Calculated properties

orthorhombic Cs$_{2}$Zn$_{3}$SnAs$_{4}$ (C222, #21) by r2SCAN+rVV10 → energy above the convex hull 8 meV/atom, cohesion energy 2.69 eV atom⁻¹, ρ 5.49 g/cm³, SOC-corrected formation energy -0.461 eV atom⁻¹
Hf2Zr3Cu3 (Immm) by r2SCAN meta-GGA → total DOS at the Fermi energy calculated with SOC 0.77 per eV per atom, spin-orbit-corrected cohesive energy E$_{coh}$ 5.12 eV atom⁻¹
maricite sodium manganese phosphate by r2SCAN+U → average spin moment per Mn atom including induced moments 5 μ_B
orthorhombic BiMg$_{2}$MnO$_{6}$ (Cmcm, #63) by r2SCAN+U → zz component of the Bi electric-field-gradient tensor in its principal axis system -38.5 ×10²¹ V/m², EFG asymmetry (Bi) 0.25, absolute value of eQV_zz/h at the bismuth nucleus 393 MHz, position of the highest-frequency peak in the bismuth NQR spectrum 65.2 MHz, zz component of the Mg electric-field-gradient tensor in its principal axis system 1.69 ×10²¹ V/m², EFG asymmetry (Mg) 0.44
tetragonal V$_{5}$Rh$_{4}$Pt (P4/mmm, #123) by r2SCAN meta-GGA → calculated energy gap including spin-orbit interaction 0.00 eV
Ba2Pd2Bi3 (Cmcm) by r2SCAN+rVV10 → Ba 5p orbital occupancy per atom 6.0, E$_{F}$-referenced center of mass of the occupied Ba 5p partial DOS -13.69 eV, Pd 4d orbital occupancy per atom 9.5, E$_{F}$-referenced center of mass of the occupied Pd 4d partial DOS -2.52 eV, Bi 6s orbital occupancy per atom 1.8, E$_{F}$-referenced center of mass of the occupied Bi 6s partial DOS -10.78 eV
NiAu2Zn2 (C2/m) by r2SCAN meta-GGA → perceptual lightness L* 82, CIE 1976 a* coordinate 0.00, CIELAB b* 2, C* (CIELAB color) 2
tetragonal YPd$_{2}$Sn$_{2}$ (P4/nmm, #129) by r2SCAN meta-GGA → perceptual lightness L* 75, CIE 1976 a* coordinate 3, CIELAB b* 7, C* (CIELAB color) 8
tetragonal NaScVF$_{6}$ (P4$_{2}$nm, #102) by r2SCAN+U → absolute value of eQV_zz/h at the scandium nucleus 9.71 MHz, position of the highest-frequency peak in the scandium NQR spectrum 1.94 MHz, zz component of the V electric-field-gradient tensor in its principal axis system 1.00 ×10²¹ V/m², EFG asymmetry (V) 0.39, absolute value of eQV_zz/h at the vanadium nucleus 1.26 MHz, position of the highest-frequency peak in the vanadium NQR spectrum 0.265 MHz
orthorhombic iron tetrafluoride (P2$_{1}$2$_{1}$2$_{1}$, #19) by r2SCAN+U → magnetization M 0.80 μ_B/atom
monoclinic HfNbSe$_{4}$ (C2/m, #12) by r2SCAN+rVV10 → total DOS at the Fermi energy calculated with SOC 0.40 per eV per atom
monoclinic Rb$_{5}$UO$_{5}$ (C2/m, #12) by r2SCAN+U → light transmittance τ$_{v}$ of a 10 nm layer 90 %, bandwidth of hyperbolic dispersion 0.89 eV, mean imaginary part of the interband dielectric function from 800 to 2500 nm 0.40
rhombohedral CaIn$_{4}$SnS$_{8}$ (R3m, #160) by r2SCAN+rVV10 → N_3d(E$_{F}$) of Ca in states/(eV·Ca atom) 0.063, N_5s(E$_{F}$) of In in states/(eV·In atom) 0.050, N_5p(E$_{F}$) of In in states/(eV·In atom) 0.027, N_5s(E$_{F}$) of Sn in states/(eV·Sn atom) 0.88, N_5p(E$_{F}$) of Sn in states/(eV·Sn atom) 0.040, N_3p(E$_{F}$) of S in states/(eV·S atom) 0.21
rhombohedral Tl$_{6}$TeO$_{6}$ (R$\bar{3}$, #148) by r2SCAN meta-GGA → DOS effective mass m$_{d}$* of the conduction band 2.6 m₀, conduction-band effective DOS at 300 K 1.1e+20 per cm³, CB1–CB2 separation 0.72 eV, hole mass 1.9 m₀, hole DOS effective mass 6.1 m₀, effective valence band density of states (300 K) 3.8e+20 per cm³
rhombohedral La$_{5}$Y$_{3}$As$_{8}$ (R$\bar{3}$m, #166) by r2SCAN+rVV10 → shear modulus 48.6 GPa, elastic modulus 120 GPa, Poisson's ratio 0.24, ρ 5.89 g/cm³, K 75.8 GPa, A$_{U}$ 0.67
triclinic C$_{10}$H$_{6}$BrN$_{3}$S (P$\bar{1}$, #2) by r2SCAN+rVV10 → effective mass of holes at an angle of 23° to [1$\bar{1}$1] 0.96 m₀, effective mass of holes at an angle of 9° to [111] 8.7 m₀, hole effective mass at 27° from the a* axis 16 m₀